Computed values

| crystal | system | method | remark | result |
|---|---|---|---|---|
| polar Pca2_1 HfO₂(001) slab between the (0001) faces of two hafnium electrodes shorted together | monodomain layer 8 cation planes thick, abrupt junctions, hcp Hf strained to be commensurate with it, P taken as the difference from cubic fluorite | TASK on r2SCAN+rVV10 geometries | not checked against measurements; the electrode is strained by up to 5.6% | internal electric field along the film normal (positive along the polarization) 3.6 MV/cm |
| amorphous SiO2 with 1.4 free OH per nm² | ligand transfer O* + PF5 → O-PF4* + F*, which hands F to a top Si atom (originally bonded to 4 O), 1.45 nm² cell | HSE06-D3(BJ)//r2SCAN+rVV10 | not checked against measurements; one patch of a glass that a learned potential made; the site is in a strained three-membered ring; the surface is metastable, as it has a lower form | Ea from the adsorbed state 0.43 eV; relative energy of the transition state, with the separated reactants as zero -0.10 eV; overall barrier (largest rise from any state to a later one) 0.43 eV |
| (CH₃)₂NNH₂ adsorbed on the MeCp-precovered Rh(111) surface (1.9 MeCp/nm²) | simulation cell of 1.57 nm² in the surface plane | optB88-vdW//rev-vdW-DF2 | the same calculation in rev-vdW-DF2 missed its lab check on clean surfaces; the clean surface's cell may differ in width | adsorption energy difference from the bare surface (positive if weaker) 0.36 eV |
| amorphous multicomponent oxide with In, Ga and Zn cations in a mole ratio of 3:1:2 | O atom (bonded to 2 In, 1 Ga and 1 Zn; 3.53 Å from the defect) at an O vacancy holding one H (charge -1; as H on metal; the missing O was bonded to 3 In and 1 Ga; nearest metals In at 2.0 Å, Ga at 2.1 Å, In at 2.2 Å, In at 2.2 Å and Zn at 3.3 Å) | r2SCAN | not checked against measurements; a learned potential made the glass; it may ionize in a larger cell; metals trap two of the electrons, and in HSE06 such forms are almost never as stable as charge +1; without the cell's charged background, about 0.2 eV higher per unit of positive charge; with the core hole its sign may differ | initial-state contribution to the O 1s binding energy shift from the average over O atoms in the defect-free film 0.01 eV; defect-induced initial-state shift in the O 1s binding energy of the same atom 0.19 eV |